1. Si(110), with one H on each top Si atom, etch step (*Si)(*SiH)2SiH + HF(g) → (*Si)(*SiH)SiHF + *SiH2 (HF breaking the Si-Si chain bond), 1.25 nm² cell: r2SCAN+rVV10 Si-F distance at the transition state (a bond that the reaction forms) 1.93 Å, Si-H distance at the transition state (a bond that the reaction forms) 1.74 Å, fluorine–hydrogen separation in the transition state for the bond that breaks 1.22 Å, TS bond distance of the Si–Si bond cleaved in the reaction 2.75 Å, lower limit of the transition-state imaginary vibrational frequency 979 cm-1
2. gaseous V(OMe)4: ωB97M-V//PBE0-D3(BJ) ground-state multiplicity 2
3. a 4-atom Cu cluster on Mo(110), with half a layer of O in threefold hollows (2×1), unreacted with the surface: RPBE (remark: the same calculation in r2SCAN+rVV10 missed its lab check; a larger cell may hold a lower, longer shape) energy of the heaped or upright form less the flat-lying form 0.21 eV
4. bare non-crystalline InGaZnO4, surface Zn atom (bonded to 4 O; 1.6 Å below the adsorbate-free surface's top heavy atom) beside reacted Ta(NMe2)5 (split into C8H24N4Ta (on Ga and O) and C2H6N (on Ga)), adsorbate coverage of 0.86 per nm²: PBEsol ΔSCF on r2SCAN+rVV10 geometries (remark: its lab check passed, but had no case like this; one small patch, and a learned potential made the glass; other products may be lower) Zn 2p3/2 chemical shift referenced to the substrate's own Zn 2p3/2 line -0.09 eV
5. amorphous Al2O3 with 7.2 OH/nm², reaction O-H* + Hf(OiPr)4 → O-Hf(OiPr)3* + iPrOH (Hf(OiPr)4 = tetraisopropoxohafnium), 2.22 nm² slab cell, gas phase at 10 Pa: transition-state theory on HSE06-D3(BJ)//r2SCAN+rVV10 (remark: r2SCAN+rVV10 missed its lab check on sticking probabilities; a higher saddle may lie on the way; an upper limit; includes a surface proton's move; no saddle was found; one patch of a glass that a learned potential made; the slab has a lower form) log10(r_net / s⁻¹) per site at 150 °C, competing reactions neglected 4.1, log10(r_net / s⁻¹) per site at 250 °C, competing reactions neglected 4.1, log10(r_net / s⁻¹) per site at 350 °C, competing reactions neglected 4.0, log10(r_net / s⁻¹) per site at 450 °C, competing reactions neglected 4.0
6. bare AlN(10-10), surface Al atom (bonded to 3 N, and to F of the adsorbate; 0.1 Å above the adsorbate-free surface's top heavy atom) beside reacted CF2 (split into CF (on Al and N) and F (on Al)), coverage 1.08 per nm²: HSE06 ΔSCF on r2SCAN+rVV10 geometries (remark: its lab check passed, but had no case like this; other products may be lower) Al 2p3/2 chemical shift referenced to the substrate's own Al 2p3/2 line 0.92 eV
7. bare Co(0001), reaction Zr(NMe2)4 → C8H23N4Zr* + H* (by C-H scission; Zr(NMe2)4 = tetrakis(dimethylamido)zirconium), 0.84 nm² cell: r2SCAN+rVV10 (remark: crowded by its periodic images) partial charge of the reacting C atom at the transition state from Bader analysis 0.32 e, partial charge of the reacting H atom at the transition state from Bader analysis -0.16 e
8. polar o-Hf0.5Zr0.5O2 with 18.8% of the cations replaced by Er and 4.69% of the O sites left vacant as compensation, stress-free, Hf13Zr13Er6O61 SQS supercell, one configuration: HSE06 (remark: not checked against measurements; the polar phase is strongly distorted; a more distorted form of the stress-free polar phase is lower) unit-cell parameter a 5.246 Å, cell length b 5.124 Å, cell parameter c 5.132 Å